{"formula": "stannite Cu2HgGeTe4", "sg": "I-42m, tetragonal", "xc": "r2SCAN+rVV10", "ρ_calc [g/cm3]": 6.71, "energy above the convex hull of competing phases [meV/atom]": 1, "cohesion energy [eV/atom]": 3.01, "expt.": "density = 6.783 g/cm³ (stannite, 300 K, X-ray)"}
{"formula": "TlSe-type TlInS2", "xc": "r2SCAN+rVV10", "ρ_calc [g/cm3]": 6.29, "cohesion energy [eV/atom]": 3.47}
{"formula": "ordered AuI1.5Cl0.5", "sg": "P-1, triclinic", "xc": "r2SCAN+rVV10", "ρ_calc [g/cm3]": 6.67, "energy above the convex hull of competing phases [meV/atom]": 28, "cohesion energy [eV/atom]": 2.33}
{"formula": "olivine-type Na2BeF4", "xc": "r2SCAN", "ρ_calc [g/cm3]": 2.53, "energy above the convex hull of competing phases [meV/atom]": -30, "cohesion energy [eV/atom]": 4.60, "expt.": "density = 2.48 g/cm³ (γ (orthorhombic))"}
{"formula": "CaLaMgTaO6", "sg": "Pc", "xc": "r2SCAN", "ρ_calc [g/cm3]": 6.47, "energy above the convex hull of competing phases [meV/atom]": -23, "cohesion energy [eV/atom]": 6.67}
{"formula": "Pd2P2O7", "sg": "C2/c, monoclinic", "xc": "r2SCAN", "ρ_calc [g/cm3]": 4.61, "energy above the convex hull of competing phases [meV/atom]": -2, "cohesion energy [eV/atom]": 4.81}
{"formula": "α-CdCrO4", "xc": "r2SCAN", "ρ_calc [g/cm3]": 4.41, "energy above the convex hull of competing phases [meV/atom]": -109, "cohesion energy [eV/atom]": 4.36, "expt.": "density = 4.42 g/cm³"}
{"formula": "BaYAgSe3", "sg": "Cmcm", "xc": "r2SCAN+rVV10", "ρ_calc [g/cm3]": 5.92, "energy above the convex hull of competing phases [meV/atom]": -22, "cohesion energy [eV/atom]": 4.79}
{"formula": "Pd9Si2", "sg": "Pnma, orthorhombic", "xc": "r2SCAN", "ρ_calc [g/cm3]": 10.52, "energy above the convex hull of competing phases [meV/atom]": -9, "cohesion energy [eV/atom]": 4.65, "density of states at the Fermi energy [per eV per atom]": 0.42, "expt.": "density = 10.65 g/cm³ (orthorhombic)"}
{"formula": "Ir3Si", "sg": "I4/mcm", "xc": "r2SCAN", "ρ_calc [g/cm3]": 18.31, "energy above the convex hull of competing phases [meV/atom]": 29, "cohesion energy [eV/atom]": 6.91, "density of states at the Fermi energy [per eV per atom]": 0.58, "expt.": "density = 18.511 g/cm³ (X-ray)"}
{"formula": "NaGaTe2", "sg": "I4/mcm, tetragonal", "xc": "r2SCAN+rVV10", "ρ_calc [g/cm3]": 5.08, "energy above the convex hull of competing phases [meV/atom]": -2, "cohesion energy [eV/atom]": 2.99}
{"formula": "SrBi2Mo4O16", "sg": "C2/c", "xc": "r2SCAN+rVV10", "ρ_calc [g/cm3]": 6.09, "energy above the convex hull of competing phases [meV/atom]": 2, "cohesion energy [eV/atom]": 5.50}
{"formula": "rocksalt CaTe", "xc": "r2SCAN+rVV10", "ρ_calc [g/cm3]": 4.36, "energy above the convex hull of competing phases [meV/atom]": -998, "cohesion energy [eV/atom]": 4.29, "expt.": "density = 4.33 g/cm³ (B1), cohesive energy = 662 kJ/mol (heats of formation)"}
{"formula": "Nd6UO12", "sg": "R-3, rhombohedral", "xc": "r2SCAN", "ρ_calc [g/cm3]": 7.16, "energy above the convex hull of competing phases [meV/atom]": -43}
{"formula": "HfSe3", "sg": "P2_1/m, monoclinic", "xc": "r2SCAN", "ρ_calc [g/cm3]": 7.02, "cohesion energy [eV/atom]": 4.65}
{"formula": "Cs4V2O7", "sg": "C2/m, monoclinic", "xc": "r2SCAN+U", "ρ_calc [g/cm3]": 4.36, "energy above the convex hull of competing phases [meV/atom]": -14}
{"formula": "Ga2Si2O7", "sg": "C2/c, monoclinic", "xc": "r2SCAN", "ρ_calc [g/cm3]": 4.204, "energy above the convex hull of competing phases [meV/atom]": 27, "cohesion energy [eV/atom]": 5.71}
{"formula": "ZrMnB4", "sg": "Pbam, orthorhombic", "xc": "r2SCAN", "ρ_calc [g/cm3]": 5.86, "energy above the convex hull of competing phases [meV/atom]": -1, "cohesion energy [eV/atom]": 6.32, "density of states at the Fermi energy [per eV per atom]": 0.25}
{"formula": "EuPtGa", "sg": "Pnma", "xc": "r2SCAN", "ρ_calc [g/cm3]": 11.12, "energy above the convex hull of competing phases [meV/atom]": -29, "cohesion energy [eV/atom]": 4.57, "density of states at the Fermi energy [per eV per atom]": 0.98}
{"formula": "BiSc(BO3)2", "sg": "R-3, rhombohedral", "xc": "r2SCAN", "ρ_calc [g/cm3]": 5.41, "energy above the convex hull of competing phases [meV/atom]": -4, "cohesion energy [eV/atom]": 6.21}
{"formula": "Ni5Pd12Zn", "sg": "Cmmm, orthorhombic", "xc": "r2SCAN", "ρ_calc [g/cm3]": 10.95, "energy above the convex hull of competing phases [meV/atom]": 8, "cohesion energy [eV/atom]": 4.20, "density of states at the Fermi energy [per eV per atom]": 0.67}
{"formula": "TmMn6Sn6", "sg": "P6/mmm, hexagonal", "xc": "r2SCAN", "ρ_calc [g/cm3]": 8.09, "energy above the convex hull of competing phases [meV/atom]": 0, "density of states at the Fermi energy [per eV per atom]": 0.51}
{"formula": "K2MnO4", "sg": "Pnma, orthorhombic", "xc": "r2SCAN+U", "ρ_calc [g/cm3]": 2.86, "energy above the convex hull of competing phases [meV/atom]": -5, "expt.": "density = 2.8 g/cm³ (296 K)"}
{"formula": "La2TiN3", "sg": "Immm, orthorhombic", "xc": "r2SCAN", "ρ_calc [g/cm3]": 6.43, "energy above the convex hull of competing phases [meV/atom]": 115, "cohesion energy [eV/atom]": 6.04}
{"formula": "PrMnCoSi2", "sg": "I-4m2, tetragonal", "xc": "r2SCAN", "ρ_calc [g/cm3]": 6.17, "energy above the convex hull of competing phases [meV/atom]": 23, "density of states at the Fermi energy [per eV per atom]": 0.14}
{"formula": "Ca3YNi8", "sg": "R3m, rhombohedral", "xc": "r2SCAN", "ρ_calc [g/cm3]": 6.24, "energy above the convex hull of competing phases [meV/atom]": 22, "cohesion energy [eV/atom]": 4.15, "density of states at the Fermi energy [per eV per atom]": 0.94}
{"formula": "Tc2FeAl3", "sg": "Pmmm, orthorhombic", "xc": "r2SCAN", "ρ_calc [g/cm3]": 6.66, "energy above the convex hull of competing phases [meV/atom]": 149, "cohesion energy [eV/atom]": 4.95, "density of states at the Fermi energy [per eV per atom]": 0.54}
{"formula": "DyNiAl", "sg": "P-62m, hexagonal", "xc": "r2SCAN", "ρ_calc [g/cm3]": 7.72, "energy above the convex hull of competing phases [meV/atom]": 7, "density of states at the Fermi energy [per eV per atom]": 0.78}
{"formula": "211 MAX phase V2AlC", "xc": "MS2", "ρ_calc [g/cm3]": 4.97, "density of states at the Fermi energy [per eV per atom]": 0.59, "expt.": "density = 4.81 g/cm³ (polycrystal)"}
{"formula": "ZnAlAsSe", "sg": "R3m, rhombohedral", "xc": "r2SCAN", "ρ_calc [g/cm3]": 4.49, "energy above the convex hull of competing phases [meV/atom]": 1, "cohesion energy [eV/atom]": 3.35}
{"formula": "pyrochlore Lu2V2O7", "xc": "r2SCAN+U", "ρ_calc [g/cm3]": 7.71, "energy above the convex hull of competing phases [meV/atom]": 35}
{"formula": "Ta2FeB2", "sg": "P4/mbm, tetragonal", "xc": "r2SCAN", "ρ_calc [g/cm3]": 12.97, "energy above the convex hull of competing phases [meV/atom]": -12, "cohesion energy [eV/atom]": 7.28, "density of states at the Fermi energy [per eV per atom]": 0.33}